Simulation summary

gadolinium diiodide [R3m] by r2SCAN+rVV10 -> in-plane (ab) hole effective mass 0.55 m_e, hole mass parallel to the c-axis 0.77 m_e
Th2(CN2)N2 [I4/mmm] by r²SCAN -> in-plane (ab) hole effective mass 0.80 m_e, hole mass parallel to the c-axis 2.0 m_e
Ba$_4$Sb$_4$Se$_{11}$ [Pnnm] by r2SCAN+rVV10 -> b-axis hole mass m$_h$,b 0.74 m_e, a-axis hole effective mass 0.98 m_e, hole mass parallel to the c-axis 3.0 m_e
ordered RhTeI$_{0.5}$Br$_{0.5}$ [Cm] by r2SCAN+rVV10 -> effective hole mass along a direction tilted 4° from the normal to the b–c plane 0.60 m_e, b-axis hole mass m$_h$,b 1.1 m_e, m* of holes at 4° from the c-axis 2.4 m_e